First-principles data

Calculations on NaLiZnO₂ (P3m1, no. 156) (-3.6% uniaxial strain along [0001], other dimensions held) with DFT-PBEsol yield a calculated minimum direct band gap of 1.754 eV.
With DFT-r2SCAN, we obtain for Ba₃ZnSe₄ (R3̄c, no. 167) (+1.6% uniaxial strain along [0001]) a lattice parameter a of 9.566 Å, a cell length c of 20.04 Å, a D_calc of 4.978 g/cm³, an average nearest-neighbour interatomic distance of 2.855 Å, a shortest Ba–X distance (X in the first shell) of 3.351 Å and a largest Ba–ligand distance in the first coordination shell of 3.424 Å.